compound; space group; system; functional; remark; result
diamond cubic Si; Fd-3m; C on Si's site next to interstitial H, charge -1, C3v symmetry; r²SCAN; -; "d(C–H) at the defect (64-atom host supercell, 1 k-point) 1.142 Å; total spin moment m_spin 0 μ_B"
(101) surface of α-cristobalite SiO₂ with a single-silanol density of 4.9 nm⁻²; -; "C atom (in C8H20MoN3; bonded to 3 H and C; one of 6 alike) of the adsorbed product of the step O-Mo(NtBu)2(NMe2)* + NH3 → O-Mo(NtBu)2(NH2)* + HNMe2 (earlier: Mo(NtBu)2(NMe2)2 binds at O-H and loses NMe2 as HNMe2), at a coverage of 0.61/nm²"; r²SCAN+rVV10; the product may have lower forms; "bonded C–H distance 1.09 Å; carbon–carbon bond length 1.53 Å; vertical distance above the highest heavy atom of the adsorbate-free surface 2.0 Å"
fluorinated monoclinic HfO2(-111), with 18.3 F per nm²; -; "C atom (bonded to 3 H and Si; one of 2 alike) of intact adsorbed SiMe2(NMe2)2, coverage 0.76 per nm²"; r²SCAN+rVV10; "the surface is metastable, as it has a lower form; a bond of the surface opens"; "bonded C–H distance 1.09 Å; bonded C–Si distance 1.85 Å; vertical distance above the highest heavy atom of the adsorbate-free surface 3.5 Å"
a-Al₂O₃ with F coverage of 7.2 nm⁻²; -; C atom (bonded to 3 H and C) of intact adsorbed EtSH, at a coverage of 0.90/nm²; r²SCAN+rVV10; "one small patch, and a learned potential made the glass; the surface is metastable, as it has a lower form; a bond of the surface opens"; "bonded C–H distance 1.09 Å; carbon–carbon bond length 1.51 Å; vertical distance above the highest heavy atom of the adsorbate-free surface 1.5 Å"